Simulation summary

Q: What does DFT-r2SCAN give for Au2SrZn2 (#69)?
A: The density of states within about 0.4 eV of the Fermi energy is 0.402 states/eV per atom.

Q: What does DFT-HSE06 give for BiHfSb (#129)?
A: The density of states within about 0.4 eV of the Fermi energy is 0.249 states/eV per atom.

Task: estimate the OFR2 result for As4SnY3 (#221).
Answer: density of states within about 0.4 eV of the Fermi energy 0.245 states/eV per atom

Task: estimate the r2SCAN+SOC result for AlSe (Fm-3m).
Answer: density of states within about 0.4 eV of the Fermi energy 0.396 states/eV per atom

Task: estimate the DFT-HSE06 result for CoCu2Ni (C2/m).
Answer: density of states within about 0.4 eV of the Fermi energy 0.248 states/eV per atom, spin polarisation of the electronic states near the Fermi level -11.51 % and maximum site-projected spin moment 2.134 μ_B

Task: estimate the optB88-vdW result for Ti4MoWC4 (Pm).
Answer: density of states within about 0.4 eV of the Fermi energy 0.447 states/eV per atom

Task: estimate the DFT-HSE06 result for Ge5Sn3 (#121).
Answer: density of states within about 0.4 eV of the Fermi energy 0.382 states/eV per atom and largest normal-mode wavenumber at the simulation cell's Brillouin-zone center 179.6 cm⁻¹

Task: estimate the DFT-HSE06 result for Cl6Cs2CuPd (#139).
Answer: density of states within about 0.4 eV of the Fermi energy 0.228 states/eV per atom

Q: What does WC give for Ba4PtP (P2/m)?
A: The density of states within about 0.4 eV of the Fermi energy is 0.740 states/eV per atom.

Task: estimate the HSEsol result for Ta2V (#129).
Answer: density of states within about 0.4 eV of the Fermi energy 1.037 states/eV per atom

Task: estimate the PBEsol+SOC result for HfMg2Pt4ScSr2 (#21).
Answer: density of states within about 0.4 eV of the Fermi energy 0.541 states/eV per atom

Q: What does AM05 give for Fe3GaSi2 (#191)?
A: The density of states within about 0.4 eV of the Fermi energy is 0.540 states/eV per atom and the maximum site-projected spin moment is 1.540 μ_B.

Task: estimate the WC result for Au2RhRu (#22).
Answer: density of states within about 0.4 eV of the Fermi energy 1.372 states/eV per atom and formation energy referenced to the I41/amd phases of RhAu and RuAu 25.92 meV per atom

Task: estimate the DFT (LDA) result for CdIn3Mg2Sc6 (#12).
Answer: density of states within about 0.4 eV of the Fermi energy 0.879 states/eV per atom

Task: estimate the DFT-PBEsol result for CuNiP2 (#164).
Answer: density of states within about 0.4 eV of the Fermi energy 0.354 states/eV per atom

Task: estimate the DFT-r2SCAN result for Zr3VCo2 (Fmm2).
Answer: density of states within about 0.4 eV of the Fermi energy 1.213 states/eV per atom and largest normal-mode wavenumber at the simulation cell's Brillouin-zone center 226.9 cm⁻¹